Relaxed structures from a DFT study of Ti2N (P42/mnm); anti-rutile-type structure, in shear on (010) along [001]

They can include metastable forms, forms that only their symmetry keeps from distorting, and reference structures, such as a clean host or a free molecule. Many lattices were held, and may come from another functional.

The crystal (Ti2N), relaxed in r2SCAN with its shear strain held at 1.4% and its other strains free:
{"group": "P2_1/c", "cell": {"a": 3.022, "b": 4.935, "c": 5.752, "beta": 120.89}, "sites": [["N", "2a", 0, 0, 0], ["Ti", "4e", 0.298, 0.7031, 0.297]]}

The crystal (Ti2N), relaxed in r2SCAN with its shear strain held at 3.5% and its other strains free:
{"group": "P2_1/c", "cell": {"a": 3.022, "b": 4.934, "c": 5.702, "beta": 119.98}, "sites": [["N", "2a", 0, 0, 0], ["Ti", "4e", 0.2998, 0.7033, 0.2971]]}

The crystal (Ti2N), relaxed in r2SCAN with its shear strain held at 7% and its other strains free:
{"group": "P2_1/c", "cell": {"a": 3.021, "b": 4.93, "c": 5.628, "beta": 118.39}, "sites": [["N", "2a", 0, 0, 0], ["Ti", "4e", 0.3029, 0.7044, 0.2978]]}

The crystal (Ti2N), relaxed in r2SCAN with its shear strain held at 10.5% and its other strains free:
{"group": "P2_1/c", "cell": {"a": 3.019, "b": 4.904, "c": 5.584, "beta": 116.61}, "sites": [["N", "2a", 0, 0, 0], ["Ti", "4e", 0.3118, 0.712, 0.3047]]}

The crystal (Ti2N), relaxed in r2SCAN with its shear strain held at 14% and its other strains free:
{"group": "P2_1/c", "cell": {"a": 3.015, "b": 4.885, "c": 5.542, "beta": 114.79}, "sites": [["N", "2a", 0, 0, 0], ["Ti", "4e", 0.32, 0.7189, 0.3111]]}

The crystal (Ti2N), relaxed in r2SCAN with its shear strain held at 21% and its other strains free:
{"group": "P2_1/c", "cell": {"a": 2.946, "b": 4.815, "c": 5.541, "beta": 110.16}, "sites": [["N", "2a", 0, 0, 0], ["Ti", "4e", 0.3567, 0.7499, 0.8435]]}

The crystal (Ti2N), relaxed in r2SCAN with its shear strain held at 19.25% and its other strains free:
{"group": "P2_1/c", "cell": {"a": 2.978, "b": 4.83, "c": 5.528, "beta": 111.52}, "sites": [["N", "2a", 0, 0, 0], ["Ti", "4e", 0.3461, 0.7411, 0.3343]]}

The crystal (Ti2N), relaxed in r2SCAN with its shear strain held at 18.37% and its other strains free:
{"group": "P2_1/c", "cell": {"a": 2.996, "b": 4.849, "c": 5.514, "beta": 112.27}, "sites": [["N", "2a", 0, 0, 0], ["Ti", "4e", 0.3364, 0.7331, 0.3253]]}

The crystal (Ti2N), relaxed in r2SCAN with its shear strain held at 17.5% and its other strains free:
{"group": "P2_1/c", "cell": {"a": 3.002, "b": 4.857, "c": 5.519, "beta": 112.79}, "sites": [["N", "2a", 0, 0, 0], ["Ti", "4e", 0.3323, 0.7291, 0.3214]]}

The crystal (Ti2N), relaxed in PBEsol with its shear strain held at 1.4% and its other strains free:
{"group": "P2_1/c", "cell": {"a": 3.003, "b": 4.903, "c": 5.714, "beta": 120.9}, "sites": [["N", "2a", 0, 0, 0], ["Ti", "4e", 0.2983, 0.7031, 0.297]]}

The crystal (Ti2N), relaxed in PBEsol with its shear strain held at 3.5% and its other strains free:
{"group": "P2_1/c", "cell": {"a": 3.003, "b": 4.902, "c": 5.665, "beta": 119.98}, "sites": [["N", "2a", 0, 0, 0], ["Ti", "4e", 0.3005, 0.7033, 0.2971]]}

The crystal (Ti2N), relaxed in PBEsol with its shear strain held at 7% and its other strains free:
{"group": "P2_1/c", "cell": {"a": 3.001, "b": 4.9, "c": 5.59, "beta": 118.39}, "sites": [["N", "2a", 0, 0, 0], ["Ti", "4e", 0.3041, 0.704, 0.2974]]}

The crystal (Ti2N), relaxed in PBEsol with its shear strain held at 10.5% and its other strains free:
{"group": "P2_1/c", "cell": {"a": 2.999, "b": 4.885, "c": 5.535, "beta": 116.67}, "sites": [["N", "2a", 0, 0, 0], ["Ti", "4e", 0.3118, 0.7094, 0.3022]]}

The crystal (Ti2N), relaxed in PBEsol with its shear strain held at 14% and its other strains free:
{"group": "P2_1/c", "cell": {"a": 2.994, "b": 4.867, "c": 5.49, "beta": 114.86}, "sites": [["N", "2a", 0, 0, 0], ["Ti", "4e", 0.3203, 0.7156, 0.3077]]}

The crystal (Ti2N), relaxed in PBEsol with its shear strain held at 21% and its other strains free:
{"group": "P2_1/c", "cell": {"a": 2.924, "b": 4.785, "c": 5.485, "beta": 110.2}, "sites": [["N", "2a", 0, 0, 0], ["Ti", "4e", 0.3615, 0.7498, 0.3433]]}

The crystal (Ti2N), relaxed in PBEsol with its shear strain held at 19.25% and its other strains free:
{"group": "P2_1/c", "cell": {"a": 2.952, "b": 4.799, "c": 5.478, "beta": 111.51}, "sites": [["N", "2a", 0, 0, 0], ["Ti", "4e", 0.3524, 0.742, 0.3356]]}

The crystal (Ti2N), relaxed in PBEsol with its shear strain held at 17.5% and its other strains free:
{"group": "P2_1/c", "cell": {"a": 2.979, "b": 4.835, "c": 5.467, "beta": 112.83}, "sites": [["N", "2a", 0, 0, 0], ["Ti", "4e", 0.3363, 0.7284, 0.3207]]}

The crystal (Ti2N), relaxed in PBEsol with its shear strain held at 18.81% and its other strains free:
{"group": "P2_1/c", "cell": {"a": 2.967, "b": 4.817, "c": 5.463, "beta": 111.99}, "sites": [["N", "2a", 0, 0, 0], ["Ti", "4e", 0.3449, 0.7356, 0.3283]]}

The crystal (Ti2N), relaxed in PBEsol with its shear strain held at 18.37% and its other strains free:
{"group": "P2_1/c", "cell": {"a": 2.972, "b": 4.823, "c": 5.465, "beta": 112.27}, "sites": [["N", "2a", 0, 0, 0], ["Ti", "4e", 0.3419, 0.7329, 0.3256]]}

The crystal (Ti2N), relaxed in RPBE with its shear strain held at 1.4% and its other strains free:
{"group": "P2_1/c", "cell": {"a": 3.053, "b": 4.985, "c": 5.81, "beta": 120.89}, "sites": [["N", "2a", 0, 0, 0], ["Ti", "4e", 0.298, 0.703, 0.2971]]}

The crystal (Ti2N), relaxed in RPBE with its shear strain held at 3.5% and its other strains free:
{"group": "P2_1/c", "cell": {"a": 3.052, "b": 4.984, "c": 5.76, "beta": 119.98}, "sites": [["N", "2a", 0, 0, 0], ["Ti", "4e", 0.2997, 0.7032, 0.2971]]}

The crystal (Ti2N), relaxed in RPBE with its shear strain held at 7% and its other strains free:
{"group": "P2_1/c", "cell": {"a": 3.052, "b": 4.98, "c": 5.686, "beta": 118.38}, "sites": [["N", "2a", 0, 0, 0], ["Ti", "4e", 0.303, 0.7043, 0.2979]]}

The crystal (Ti2N), relaxed in RPBE with its shear strain held at 10.5% and its other strains free:
{"group": "P2_1/c", "cell": {"a": 3.05, "b": 4.964, "c": 5.633, "beta": 116.65}, "sites": [["N", "2a", 0, 0, 0], ["Ti", "4e", 0.3097, 0.7098, 0.3026]]}

The crystal (Ti2N), relaxed in RPBE with its shear strain held at 14% and its other strains free:
{"group": "P2_1/c", "cell": {"a": 3.047, "b": 4.945, "c": 5.591, "beta": 114.84}, "sites": [["N", "2a", 0, 0, 0], ["Ti", "4e", 0.3175, 0.7164, 0.3085]]}

The crystal (Ti2N), relaxed in RPBE with its shear strain held at 21% and its other strains free:
{"group": "P2_1/c", "cell": {"a": 2.981, "b": 4.872, "c": 5.593, "beta": 110.23}, "sites": [["N", "2a", 0, 0, 0], ["Ti", "4e", 0.3563, 0.7479, 0.3428]]}

The crystal (Ti2N), relaxed in RPBE with its shear strain held at 19.25% and its other strains free:
{"group": "P2_1/c", "cell": {"a": 3.005, "b": 4.881, "c": 5.589, "beta": 111.47}, "sites": [["N", "2a", 0, 0, 0], ["Ti", "4e", 0.3478, 0.7412, 0.3356]]}

The crystal (Ti2N), relaxed in RPBE with its shear strain held at 18.37% and its other strains free:
{"group": "P2_1/c", "cell": {"a": 3.026, "b": 4.903, "c": 5.571, "beta": 112.26}, "sites": [["N", "2a", 0, 0, 0], ["Ti", "4e", 0.337, 0.7328, 0.3256]]}

The crystal (Ti2N), relaxed in RPBE with its shear strain held at 17.5% and its other strains free:
{"group": "P2_1/c", "cell": {"a": 3.033, "b": 4.914, "c": 5.571, "beta": 112.82}, "sites": [["N", "2a", 0, 0, 0], ["Ti", "4e", 0.3317, 0.7281, 0.3206]]}
